Simulation summary

a Si dangling bond (backed by three O) with added H near the interface of nitrided SiO2 on Si0.75Ge0.25(110) strained to Si (depth in a-SiO2 = 6.1 Å, relative to interface 1) was studied in HISS (remark: one site in one model; a lower structure may be missing; the same calculation in HSE06 missed its lab check), where its passivation reaction energy (negative if exothermic) exchanging atoms with H2 molecules (Fermi level at mid-gap of Si0.75Ge0.25) equals -2.02 eV. the reaction Pt(CH3)3Cp(g) + 5/2 SiH2Cl2(g) → PtSi(s) + CpH(g) + 3/2 SiCl2(g) + 3/2 C2H4(g) + 5/2 H2(g) + 2 HCl(g) was studied in optB88-vdW//rev-vdW-DF2 (remark: this method missed its lab check, putting depositions too far uphill), where its electronic reaction energy equals 2.52 eV, its reaction free energy with each gas at 1 bar (200 °C) equals -0.98 eV, its reaction free energy with each gas at 1 bar (300 °C) equals -1.61 eV and its reaction free energy with each gas at 1 bar (400 °C) equals -2.25 eV. the isolated neutral Se–Rb diatomic system (pair potential normalized to the Coulomb repulsion of the bare nuclei, lowest electronic state obtained) was studied in scalar-relativistic r²SCAN (remark: not checked against measurements), where its screening function (1.3 Å apart) equals 0.00362, its screening function (1.4 Å apart) equals 0.00263, its screening function (1.5 Å apart) equals 0.00193, its screening function (1.6 Å apart) equals 0.00141, its screening function (1.8 Å apart) equals 0.000691 and its screening function (2 Å apart) equals 0.000247. Within rev-vdW-DF2, the AlH(acac) fragment on mixed-terminated (Al/Rh) RhAl(110) (acac: acetylacetonate) (remark: this method missed its lab check) is found to have a formation energy (against Al(s), CH4(g), H2O(g) and H2(g)) of 1.49 eV. Interstitial F next to interstitial O in 4H-SiC (P63mc) (4H polytype, charge 0, spin 1/2, about Cs symmetry, nucleus: Si with 4 C at 1.85 to 1.89 Å, 1.85 Å from the atom with the most spin, mean of 2 alike) was studied in HSE (remark: this charge is never the stable one; the isotropic part lacks core polarization), where its isotropic ²⁹Si hyperfine coupling a equals 10.3 MHz and its axial ²⁹Si hyperfine coupling b (A∥ = a + 2b) equals -1.06 MHz. Within DD-r²SCAN, the B-F pair (B_{Si}–F_{i}) in quartz (SiO2) (P3221) (minimum-energy configuration at every charge state) (remark: the supercell may bias an open shell's anisotropy; not checked against measurements) is found to have a slope of the formation energy with tensile biaxial strain in the (001) plane (charge -1, Fermi level at the valence band top) of -16 meV/%, a slope of the formation energy with tensile strain under uniaxial stress along [100] (charge -1, Fermi level at the valence band top, minimum over orientations) of -29 meV/% and a slope of the formation energy with tensile strain under uniaxial stress along [100] (charge -1, Fermi level at the valence band top, maximum over orientations) of 10 meV/%. Within PBE0-D3(BJ)//ωB97X-D3(BJ), the gas-phase dissociation SiCl2(NCMe) → SiCl2 + MeCN (NCMe: acetonitrile) (remark: not checked against measurements) is found to have a bond dissociation energy at 0 K of 0.51 eV. A surface Hf atom (bonded to 6 O, and to C of the adsorbate; 1.9 Å below the adsorbate-free surface's top heavy atom) beside intact adsorbed CO on hydroxylated m-HfO2(-111) slab with 2.3 singly coordinated and 2.3 bridge-bonded OH groups per nm² of surface (adsorbed at a surface density of 0.76 × 10¹⁴ per cm²) was studied in PBEsol ΔSCF on r²SCAN+rVV10 geometries (remark: its lab check passed, but had no case like this; its calibration, in a metal, may not carry over; less sure for a transition metal in a compound), where its core-level Hf 4f7/2 binding energy (from the vacuum level of the adsorbate-free surface, calibrated to one measured line) equals 20.83 eV. Within r²SCAN, H interstitial defect in amorphous InGaZnO4 (defect charge -1, hydroxyl bridging Ga and Zn via its O, with bonds of 1.84 and 2.00 Å respectively, H to next O 1.66 Å) (remark: a learned potential made the glass; this method's wavenumbers just missed their lab check) is found to have a harmonic O-H stretch wavenumber of 3135 cm-1, a O-H bond length of 0.995 Å and a Bader charge of H of 0.64 e. CH3CNCH3 adsorbed on Al/Sc-terminated Al3Sc(111) was studied in rev-vdW-DF2, where its shortest bond from adsorbate C to surface Al equals 2.01 Å, its shortest bond from adsorbate C to surface Sc equals 2.45 Å, its shortest bond from adsorbate N to surface Al equals 1.98 Å, its shortest bond from adsorbate N to surface Sc equals 2.37 Å, its C-C bond length within the adsorbate equals 1.51 Å and its longest C-N bond length within the adsorbate equals 1.47 Å. Within scalar-relativistic Hartree-Fock, an isolated pair of neutral Si and Pb atoms (lowest electronic state found, relative to the separate atoms) (remark: not checked against measurements) is found to have an interaction energy (0.6 Å apart) of 961.7 eV, an interaction energy (0.7 Å apart) of 584.2 eV, an interaction energy (0.8 Å apart) of 360.8 eV and an interaction energy (0.9 Å apart) of 223.9 eV. the (210) twin boundary in MnP-type NiSi was studied in GGA-PBEsol (remark: not checked against measurements), where its work of separation equals 3.45 J/m².